Cs3YAs2 (space group Ibam), (110) surface | r²SCAN | E_surf: 0.2 J/m2
monoclinic AlNaNi2O6 (001) (space group C2/m, no. 12), spin-restricted | r²SCAN+U+rVV10 (remark: may be polar) | E_surf: 1.2 J/m2
cubic NbNi6Si (110) (space group Pm-3m, no. 221), spin-restricted | GGA-PBEsol | E_surf: 2.6 J/m2
triclinic AsBGe22Ni20Pt4 (001) (space group P1, no. 1), spin-restricted | r²SCAN | E_surf: 1.2 J/m2
orthorhombic Ag2Au10Cu21Pd3 (110) (space group Pmmm, no. 47) | r²SCAN | E_surf: 1.5 J/m2
monoclinic Li2S2Se2SnZn (110) (space group Pc, no. 7) | r²SCAN | E_surf: 0.3 J/m2
ScFe2Si2 (space group I4/mmm), (116) surface | r²SCAN | E_surf: 1.9 J/m2
hexagonal AuBaSi (10-13) (space group P63/mmc, no. 194) | r²SCAN | E_surf: 0.7 J/m2
triclinic AsBr2La8LuS8SbSc7Se12 (011) (space group P1, no. 1) | r²SCAN | E_surf: 0.7 J/m2
alpha-bismuth tin oxide (10-1) (space group Cc, no. 9) | r²SCAN | E_surf: 1.1 J/m2
rhombohedral F24P8PtRu (01-12) (space group R3m, no. 160) | r²SCAN+rVV10 | E_surf: 0.1 J/m2
trigonal N3SmZr2 (10-13) (space group P-3m1, no. 164) | r²SCAN | E_surf: 1.6 J/m2
rhombohedral AlI12LiZr6 (10-10) (space group R-3, no. 148) | r²SCAN+rVV10 | E_surf: 0.3 J/m2
hexagonal Pt2SbSn (11-20) (space group P-6m2, no. 187) | r²SCAN | E_surf: 1.0 J/m2
triclinic Cl5CuNd6O13W2 (100) (space group P-1, no. 2) | r²SCAN+rVV10 | E_surf: 0.8 J/m2
Mg3HgSe4 (space group Pm-3m), (211) surface | r²SCAN+rVV10 | E_surf: 0.6 J/m2
orthorhombic MgPtSi (100) (space group Pnma, no. 62), alternative slab cut | r²SCAN | E_surf: 1.1 J/m2
hexagonal Au2Mn2OS3 (10-10) (space group P-6m2, no. 187) | r²SCAN | E_surf: 0.3 J/m2
orthorhombic GaNbSi (010) (space group Cmcm, no. 63) | r²SCAN | E_surf: 1.8 J/m2
tetragonal BiLiMgO4 (112) (space group P4122, no. 91) | r²SCAN+rVV10 | E_surf: 1.2 J/m2
orthorhombic RhSe3Y4 (201) (space group Cmmm, no. 65) | r²SCAN | E_surf: 0.7 J/m2
Zr3N4 (space group Cmcm), (130) surface | r²SCAN | E_surf: 1.6 J/m2
tetragonal silver hexafluorotantalate (102) (space group P42/mcm, no. 132) | r²SCAN | E_surf: 0.1 J/m2
Sr2CoSb2 (space group I-42d), (110) surface | r²SCAN+rVV10 | E_surf: 0.8 J/m2